Q: What does GGA-PBEsol give for a neutral As vacancy defect (site 3 of 3) in AlAs6In5 [P31m] (36-atom cell) (remark: doubtful)?
A: The M_tot per cell is 0.213 μB and the maximum site-projected spin moment is 0.015 μB.

Task: estimate the GGA-PBEsol result for a neutral Zr-on-Au antisite in AuGaZr6 [Pm-3] (32-atom cell).
Answer: density of states within about 0.4 eV of the Fermi energy 1.043 states/eV per atom

Task: estimate the GGA-PBEsol result for Co4Ir3 [I4/mmm].
Answer: ΔEf 0.07 eV/atom

Task: estimate the EAM (force field) result for a (11-20) slab of Cu3Ni [R-3m] (3.7 Å film).
Answer: γ_surf 2.52 J/m^2

Q: What does HSE give for VRh2Ga [P4/mmm] (remark: doubtful: it includes the strain energy of another functional's geometry)?
A: The ΔEf is -0.71 eV/atom.

Task: estimate the GGA-PBEsol result for a Zn dopant on a Ga site in Ga6RuSr2 [P-3] (1 in 18).
Answer: energy of substitution 0.42 eV

Task: estimate the PBEsol+U result for the (001) surface of VO [P4/nmm] (13.4 Å film).
Answer: density of states within about 0.2 eV of the Fermi energy 0.219 states/eV per atom, spin polarisation of the electronic states near the Fermi level 71.99 % and maximum site-projected spin moment 2.360 μB

Task: estimate the r²SCAN result for CoNb2Si2 [C2/m].
Answer: ΔEf -0.67 eV/atom

Q: What does HSE give for Cl10Cs3RbTl2 [Pmm2] (remark: doubtful: the cell and its end members may not have kept one structure)?
A: The mixing enthalpy with respect to I4mm Cs2TlCl5 and I4mm Rb2TlCl5 is 0.813 meV/atom.

Q: What does rev-vdW-DF2 give for a neutral Ti-on-Pt antisite in AlCuPtTi [F-43m] (32-atom cell, from the pure elements) (remark: doubtful: it includes the strain energy of another functional's geometry)?
A: The E_f is 2.97 eV.

Q: What does GGA-PBEsol give for BiLa2N [P4/nmm]?
A: The density of states within about 0.2 eV of the Fermi energy is 0.140 states/eV per atom.

Q: What does HSE give for a (1 0 0) slab of F5Fr2OV [I4mm] (9.5 Å film)?
A: The γ_surf is 0.12 J/m^2.